formula  space group  case  method  remark  result
tetragonal V2MoGe2 (vanadium molybdenum germanide)  P4/mbm, #127  biaxially strained by +2% in the (110) plane, cell otherwise fixed  r2SCAN+SOC  -  density of states within about 0.2 eV of the Fermi level 0.838 states/eV per atom
WAlS4  Cmmm  -  BEEF-vdW  -  density of states within about 0.2 eV of the Fermi level 0.633 states/eV per atom
Ga2Si2O7  C2/m  -  evGW0@r2SCAN  -  theoretical band gap 6.77 eV
Al4NP2As  P3m1  on the lattice of Ga4NP2As  r²SCAN  doubtful: the gap is so narrow that the bands may be crossed or inverted  theoretical band gap 0.14 eV
tetragonal Ru-Ni-Pt-Pd compound RuNi2Pt2Pd  P4/mmm, #123  biaxially strained by +2% in the (001) plane, cell otherwise fixed  GGA-PBEsol  -  density of states within about 0.2 eV of the Fermi level 1.597 states/eV per atom; spin polarisation near the Fermi level -41.58 %; largest spin moment on one atom 0.613 μB; energy relative to the unstrained cell 17.92 meV/atom; mean in-plane stress, positive in tension 10.23 GPa
monoclinic GaAlBP3  Cm, #8  -  GW (G₀W₀@r2SCAN)  -  theoretical band gap 1.74 eV
Cl  I4/m  -  HSE06+D3  doubtful: two programs disagree under rev-vdW-DF2  theoretical band gap 4.21 eV
orthorhombic TiWO5 (titanium tungsten oxide)  Pmc21, #26  uniaxial strain ε = +1.5% along [100]  GGA-PBEsol  -  energy relative to the unstrained cell 1.353 meV/atom; uniaxial stress, positive in tension 2.088 GPa
trigonal Ta2WMoN4 (tantalum tungsten molybdenum nitride)  P3m1, #156  under 4 GPa  DFT-LDA  -  volume 10.0 Å³/atom
triclinic CuFeBr2I2  P1, #1  biaxially strained by -1% in the (001) plane  r2SCAN+rVV10  -  volume 30.9 Å³/atom
tetragonal Ni-Co-Al compound Ni4CoAl5  P4/mmm, #123  -  PBEsol+DMFT  -  largest lasting moment of a d shell in the paramagnet 0.214 μB; largest instantaneous moment of a d shell 1.313 μB; mass enhancement of the quasiparticles 1.226
HfFeH  Pmma  -  SevenNet-l3i5 (machine-learned potential)  -  shear modulus (Hill average) 50.28 GPa; Young's modulus (Hill average) 137.3 GPa; Poisson's ratio (Hill average) 0.365; longitudinal speed of sound in a polycrystal 4.452 km/s; transverse speed of sound in a polycrystal 2.051 km/s; elastic Debye temperature 310.3 K